Computed values

compound & symmetry & case & theory & remark & result \\
\hline
H/Si(001)-(2×1) (fully covered apart from the reacting sites) & - & band of the symmetric stretch of H bonded to B and Si (mixed with the antisymmetric stretch of H bonded to B and Si; one mode per cell) at the reacting site after the step B2H6(g) → BH3* + BH3(g) (at the two atoms of one dimer (bare Si and bare Si)), 2.4 nm² cell & DFT (PBEsol) & not checked against measurements; the product may have lower forms & out-of-plane IR intensity per cell 1.1 km/mol \\
GaInZnO4 & R3m & N_O defect, on the 3a site with 3 Ga neighbours at a mean 1.91 Å & hybrid DFT (HSE06) & not checked against measurements & zero-phonon line for hole capture in charge state -1 2.30 eV; d_FC (hole capture, initial charge state -1) 0.96 eV; average phonon energy ⟨ħω⟩ for hole trapping at a defect of charge -1 53 meV; HR factor S, lower limit (h⁺ capture, charge state -1) 17.9; crossing-point barrier for nonradiative multiphonon hole capture by the center in charge state -1 0.47 eV; PL band maximum ħω_max for radiative capture of a VBM hole in charge state -1 1.34 eV \\
In-Ga-Zn oxide (amorphous, 2:3:1 metal atomic ratio) & - & H atom (neighbours Ga at 1.62 Å (which has 3 O), In at 2.08 Å (5 O); nearest O at 2.61 and 2.65 Å) at an O vacancy holding one H (charge -1; as H on metal; the missing O was bonded to 2 In, 1 Ga and 1 Zn; nearest metals In at 1.5 Å, In at 1.8 Å, In at 2.6 Å, In at 2.8 Å and Ga at 3.4 Å) & HSE06 on r²SCAN geometries & such values missed their lab check, which had only other elements; a learned potential made the glass; metals trap two of the electrons, and in HSE06 such forms are almost never as stable as charge +1 & ²H C_Q 0.080 MHz; η_Q 0.10 \\
monoclinic HfO2 & P21/c & Fe on Hf's site, net spin 5 μB at charge -1 and 4 μB at charge -2 & DFT (r2SCAN) & such values missed their lab check & structural relaxation energy of the q = -1 state from the atomic positions of the q = -2 state 0.83 eV; Huang–Rhys factor on the q = -1 potential energy surface, starting from the q = -2 structure 15; ħω_eff, charge state q = -1, along the -1/-2 configuration coordinate 47 meV; structural relaxation energy of the q = -2 state from the atomic positions of the q = -1 state 0.82 eV; Huang–Rhys factor on the q = -2 potential energy surface, starting from the q = -1 structure 15; ħω_eff, charge state q = -2, along the -1/-2 configuration coordinate 45 meV \\